Simulation summary

SnTe [Pnma], freestanding sheet, 2 layers / rVV10 / VBM depth below vacuum 4.40 eV